Compound & Space group & System & Theory & Remark & γ$_{surf}$ [J/m2] & expt. \\
\hline
ordered Ge$_{0.5}$Si$_{0.5}$O$_{2}$ & I4$_{1}$md, No. 109 & (110) surface, 4.3 Å slab & PBEsol & - & 1.05 & - \\
MgCd2O3 & P-3m1 & (10-10) surface, 5.6 Å film & LDA & doubtful: it includes the strain energy of another functional's geometry & 1.54 & - \\
tantala (Ta$_{2}$O$_{5}$) & Cmmm, No. 65 & (110) surface, 11.1 Å slab & PBEsol & - & 0.69 & - \\
rubidium chloride (RbCl) & Pm$\bar{3}$m, No. 221 & (110) surface, 13.7 Å slab & PBE+D3(BJ) & doubtful: it includes the strain energy of another functional's geometry & 0.30 & - \\
AuSbTe$_{2}$ & R3m, No. 160 & (11$\bar{2}$0) surface, 6.2 Å slab & PET-MAD-S 1.6 (machine-learned potential) & - & 0.38 & - \\
PdNiGaAs & Pmn2$_{1}$, No. 31 & (010) surface, 5.6 Å slab & PBEsol & - & 1.39 & - \\
PtNi$_{2}$CuAl$_{6}$ & P3m1, No. 156 & (11$\bar{2}$0) surface, 4.1 Å slab & PET-OMat-S (machine-learned potential) & - & 1.39 & - \\
hcp cobalt & - & (10$\bar{1}$0) surface, 6.4 Å slab & SevenNet-0 (machine-learned potential) & - & 2.12 & Co (β (HCP), P63/mmc): mean surface energy 2.1 J/m² \\
RbBiO$_{2}$ & C2/c, No. 15 & (001) surface, 12.6 Å slab & r2SCAN+D3(BJ) & - & 0.46 & - \\
ZrTiSi4 & Amm2 & (010) surface, 5.4 Å film & PBEsol & doubtful: it includes the strain energy of another functional's geometry & 2.31 & - \\
Th$_{3}$Ge$_{2}$ & P4/mbm, No. 127 & (101) surface, 3.6 Å slab & r2SCAN & - & 1.53 & - \\
ordered Sr$_{0.5}$Ca$_{0.5}$TiO$_{3}$ & I$\bar{4}$2m, No. 121 & (100) surface, 10.9 Å slab & rigid-ion Morse (force field) & - & 1.58 & - \\